Simulation summary

vdW-DF gives BaMgAsBr (space group P4/nmm) a lowest optical phonon at the zone centre (negative if imaginary) of 47.96 cm⁻¹.

r2SCAN predicts that CoSn (space group P2_1/m) (lattice fixed to that of AuSn) has a lowest optical phonon at the zone centre (negative if imaginary) of -179.2 cm⁻¹.

PBEsol predicts that Rb2Li2ThO4 (space group C2/m) ((010) plane strained biaxially by +2.25%, remaining dimensions unchanged) has a lowest optical phonon at the zone centre (negative if imaginary) of 34.08 cm⁻¹, a mean electronic relative permittivity of 3.435 and a long-wavelength refractive index (mean over directions) of 1.853.

r2SCAN predicts that HfTa4 (space group C2/m) has a lowest optical phonon at the zone centre (negative if imaginary) of 44.88 cm⁻¹.